Calculated properties

O-vacancy defect near the interface of an amorphous Al₂O₃ film on amorphous SiO₂, 4.7 Å into the amorphous SiO2 from interface 1, at a site bonded to 2 Si, Fermi level at the VBM of amorphous Al2O3, against O2 molecules by HSE (remark: one site in one model; not checked against measurements) => ΔHf (q = +2) 1.12 eV, ΔHf (q = 0) 5.47 eV
bcc-Mo bicrystal, asymmetric Σ23 (5 1̄4 3)/(5̄ 1̄3 6), 40.5°, with C interstitial at the boundary, site ranked 34 of 82 from the most stable by a learned potential, 0.66 solute atoms per nm² by r²SCAN (remark: not checked against measurements) => energy change on moving the solute from its most stable site in bulk Mo to this site (negative if bound) -1.49 eV
gaseous Zr(MeCp)Me, name: methyl(methylcyclopentadienyl)zirconium by ωB97X-D3(BJ) => shortest Zr–C bond length (central atom to ligand) 2.275 Å, longest Zr–C distance from the central atom to a ligand 2.560 Å, C-Zr-MeCp angle 170 degrees
CuAl₂ [I4/mcm, tetragonal], Na impurity, rich limits set by the pure elements or spontaneous vacancies, ignoring other compounds by RPBE on r²SCAN geometries (remark: the same calculation in r2SCAN missed its lab check; this route is in doubt) => equilibrium activation energy for diffusion by the Al vacancy mechanism, relative to its most stable site (Cu-rich limit) 1.45 eV, equilibrium activation energy Q for diffusion via Al vacancies in the Al-rich limit, measured from its lowest-energy site 1.68 eV
amorphous HfO₂ with a surface F density of 6.7 nm⁻², reaction BuSH → SBu* + H* (by S-H scission; BuSH = butanethiol), 1.19 nm² cell by rev-vdW-DF2//r²SCAN+rVV10 (remark: r2SCAN+rVV10 missed its lab check on barriers; one patch of a glass that a learned potential made; the slab has a lower form) => ΔETS (vs. separated reactants) -0.37 eV
bulk solid phase of ScF₃ [Pm-3m], etch reaction ScF3(s) + 2 NH3(g) → ScF3(NH3)2(g) by ωB97M-V//r²SCAN+rVV10 (remark: only r2SCAN+rVV10 has a lab check's verdict) => ΔE_rxn per atom removed (overall reaction) 1.23 eV
amorphous multicomponent oxide with In, Ga and Zn cations in a mole ratio of 3:2:1, Ga atom (neighbours O at 1.85, 1.87, 1.89 and 1.90 Å; nearest metal In at 3.01 Å), defect-free, quenched sample 2 by HSE06 ΔSCF on r²SCAN geometries (remark: not checked against measurements; a learned potential made the glass) => Ga 2p XPS binding energy shift vs. the mean over Ga atoms in the defect-free film 0.78 eV
transition state of the gas-phase ligand exchange Cu(acac)2 + AlH3 → CuH(acac) + AlH2(acac), doublet path, step 1 of 2; acac: acetylacetonate by ωB97X-D3(BJ) => Al–O distance (bond formed in the reaction) 1.88 Å, Mayer bond order of the new Al–O bond made by the reaction 0.54